Calculated properties

compound & system & method & remark & result \\
\hline
the reaction CH3OH* → CH2OH* + H* on Al-terminated Al3Ta(110) & - & harmonic transition-state theory on r²SCAN+rVV10//rev-vdW-DF2 & the same calculation in rev-vdW-DF2 missed its lab check on barriers & log10 of the forward rate constant in s⁻¹ (200 °C) -4.0; log10 of the forward rate constant in s⁻¹ (300 °C) -1.2; log10 of the forward rate constant in s⁻¹ (400 °C) 0.8; log10 of the reaction probability per collision from the gas (300 °C) -10.5 \\
reaction AlH(CH3)2F* + RhF5* → Al(CH3)2F* + RhHF5* on the Al/Rh-terminated RhAl(110) surface & - & harmonic transition-state theory on optB88-vdW//rev-vdW-DF2 & the same calculation in rev-vdW-DF2 missed its lab check on barriers; a pose with a barely broken bond is lower; only an estimate, as no saddle converged; further bonds break past the saddle & log10 of the forward rate constant in s⁻¹ (200 °C, per site at unit coverages) -5.6; log10 of the forward rate constant in s⁻¹ (300 °C, per site at unit coverages) -2.8; log10 of the forward rate constant in s⁻¹ (400 °C, per site at unit coverages) -0.8 \\
reaction of adsorbed BF with adsorbed H to form adsorbed HF and adsorbed B on rhodium (211) & - & harmonic transition-state theory on rev-vdW-DF2 & this method missed its lab check on barriers & log10 of the forward rate constant in s⁻¹ (200 °C, per site at unit coverages) -7.0; log10 of the forward rate constant in s⁻¹ (300 °C, per site at unit coverages) -3.5; log10 of the forward rate constant in s⁻¹ (400 °C, per site at unit coverages) -1.0; log10 of the backward rate constant in s⁻¹ (300 °C, per site at unit coverages) 8.7 \\
C54-TiSi2(111), Si-terminated: cyclo[CH2CH2CH2CHCH]* → cyclo[CH2CH2CHCHCH]* + H* & - & harmonic transition-state theory on rev-vdW-DF2 & this method missed its lab check on barriers & log10 of the forward rate constant in s⁻¹ (200 °C) 4.2; log10 of the forward rate constant in s⁻¹ (300 °C) 5.8; log10 of the forward rate constant in s⁻¹ (400 °C) 7.0; log10 of the backward rate constant in s⁻¹ (300 °C, per site at unit coverages) 7.5; log10 of the reaction probability per collision from the gas (300 °C) -5.8 \\
surface reaction ZnCl(ads) → Zn(ads) + Cl(ads) on Co(0001) & - & harmonic transition-state theory on RPBE//rev-vdW-DF2 & no saddle was found on the path & log10 of the forward rate constant in s⁻¹ (200 °C) 7.4; log10 of the forward rate constant in s⁻¹ (300 °C) 8.4; log10 of the forward rate constant in s⁻¹ (400 °C) 9.2; log10 of the backward rate constant in s⁻¹ (300 °C, per site at unit coverages) 10.6 \\
the reaction Sc(acac)2* + H* → Sc(acac)* + Hacac* on Sc/Si-terminated ScSi(010) (axes c < a < b) & Hacac: acetylacetone (enol), acac: acetylacetonate & harmonic transition-state theory on optB88-vdW//rev-vdW-DF2 & the same calculation in rev-vdW-DF2 missed its lab check on barriers; the program warned about an electronic state; the saddle is only one stage's, and another may be higher; DFT didn't follow the whole path & log10 of the forward rate constant in s⁻¹ (200 °C, per site at unit coverages) -20.0; log10 of the forward rate constant in s⁻¹ (300 °C, per site at unit coverages) -14.2; log10 of the forward rate constant in s⁻¹ (400 °C, per site at unit coverages) -10.0; log10 of the backward rate constant in s⁻¹ (300 °C, per site at unit coverages) 10.9 \\
RuO3(OH)(a) → RuO4(a) + H(a) on the Ru(10-11) facet & - & harmonic transition-state theory on optB88-vdW//rev-vdW-DF2 & the same calculation in rev-vdW-DF2 missed its lab check on barriers; a bond is so stretched that an adsorbate may be little more than its pieces; the barrier may be far too high, as the path may not begin at the reactant's lowest pose & log10 of the forward rate constant in s⁻¹ (200 °C) 1.0; log10 of the forward rate constant in s⁻¹ (300 °C) 3.2; log10 of the forward rate constant in s⁻¹ (400 °C) 4.7 \\
bond-breaking step that turns adsorbed Al(C2H5)2I into adsorbed Al(C2H5)2 plus iodine adatom on Al/Sc-terminated Al3Sc(111) & - & harmonic transition-state theory on RPBE//rev-vdW-DF2 & an adsorbate has partly split; no saddle, as the path falls straight to the products & log10 of the forward rate constant in s⁻¹ (200 °C) 11.9; log10 of the forward rate constant in s⁻¹ (300 °C) 12.0; log10 of the forward rate constant in s⁻¹ (400 °C) 12.0 \\
formation of MoH* and H* from MoH2* on the Mo/N-terminated β-Mo2N(001) slab & - & harmonic transition-state theory on r²SCAN+rVV10//rev-vdW-DF2 & the same calculation in rev-vdW-DF2 missed its lab check on barriers & log10 of the forward rate constant in s⁻¹ (200 °C) 5.9; log10 of the forward rate constant in s⁻¹ (300 °C) 7.3; log10 of the forward rate constant in s⁻¹ (400 °C) 8.3; log10 of the backward rate constant in s⁻¹ (300 °C, per site at unit coverages) 11.6 \\
RuHF4* + H* → RuF4* + H2* on Al-terminated RuAl(100) & - & harmonic transition-state theory on rev-vdW-DF2 & this method missed its lab check on barriers & log10 of the forward rate constant in s⁻¹ (200 °C, per site at unit coverages) -5.5; log10 of the forward rate constant in s⁻¹ (300 °C, per site at unit coverages) -2.3; log10 of the forward rate constant in s⁻¹ (400 °C, per site at unit coverages) 0.0; log10 of the backward rate constant in s⁻¹ (300 °C, per site at unit coverages) -4.7 \\
Ti(CH3NCH2)* dissociation to Ti* + CH3NCH2* over Al-terminated Al3Ti(110) & - & harmonic transition-state theory on r²SCAN+rVV10//rev-vdW-DF2 & the same calculation in rev-vdW-DF2 missed its lab check on barriers & log10 of the forward rate constant in s⁻¹ (200 °C) -3.1; log10 of the forward rate constant in s⁻¹ (300 °C) -0.3; log10 of the forward rate constant in s⁻¹ (400 °C) 1.6; log10 of the backward rate constant in s⁻¹ (300 °C, per site at unit coverages) 11.1 \\
reaction Ti(CH3NCH2)(N(CH3)2)* → Ti(N(CH3)2)* + CH3NCH2* on Al-terminated γ-TiAl(110) & - & harmonic transition-state theory on rev-vdW-DF2 & this method missed its lab check on barriers & log10 of the forward rate constant in s⁻¹ (200 °C) -5.6; log10 of the forward rate constant in s⁻¹ (300 °C) -2.3; log10 of the forward rate constant in s⁻¹ (400 °C) -0.1; log10 of the backward rate constant in s⁻¹ (300 °C, per site at unit coverages) 7.4 \\
the reaction SiN(C(CH3)(NCH3))(CH3)* → Me-amd* + Si* on Ni-terminated δ-Ni2Si(100) (axes b < a < c) & Me-amd: N,N'-dimethylacetamidinate & harmonic transition-state theory on RPBE//rev-vdW-DF2 & the surface itself rearranges & log10 of the forward rate constant in s⁻¹ (200 °C) 2.8; log10 of the forward rate constant in s⁻¹ (300 °C) 4.4; log10 of the forward rate constant in s⁻¹ (400 °C) 5.6; log10 of the backward rate constant in s⁻¹ (300 °C, per site at unit coverages) 8.1 \\
dissociation of adsorbed SiClI into adsorbed SiCl and an adsorbed I atom on Si-terminated PtSi(011) (axes b < a < c) & - & harmonic transition-state theory on r²SCAN+rVV10//rev-vdW-DF2 & the same calculation in rev-vdW-DF2 missed its lab check on barriers & log10 of the forward rate constant in s⁻¹ (200 °C) 12.0; log10 of the forward rate constant in s⁻¹ (300 °C) 12.1; log10 of the forward rate constant in s⁻¹ (400 °C) 12.2; log10 of the backward rate constant in s⁻¹ (300 °C, per site at unit coverages) 6.5 \\
loss of one H atom from adsorbed CH3CH2CH2C to the surface, forming CH3CH2CHC* and H*, on Al-terminated CuAl2(001) (θ phase) & - & harmonic transition-state theory on optB88-vdW//rev-vdW-DF2 & the same calculation in rev-vdW-DF2 missed its lab check on barriers; the surface itself rearranges & log10 of the forward rate constant in s⁻¹ (200 °C) 2.7; log10 of the forward rate constant in s⁻¹ (300 °C) 4.6; log10 of the forward rate constant in s⁻¹ (400 °C) 5.9; log10 of the backward rate constant in s⁻¹ (300 °C, per site at unit coverages) 8.1 \\
I atom transfer from adsorbed CoI2 to the Si-terminated CoSi2(111) surface, leaving CoI* & - & harmonic transition-state theory on r²SCAN+rVV10//rev-vdW-DF2 & the same calculation in rev-vdW-DF2 missed its lab check on barriers & log10 of the forward rate constant in s⁻¹ (200 °C) 8.2; log10 of the forward rate constant in s⁻¹ (300 °C) 8.9; log10 of the forward rate constant in s⁻¹ (400 °C) 9.4; log10 of the backward rate constant in s⁻¹ (300 °C, per site at unit coverages) 8.5 \\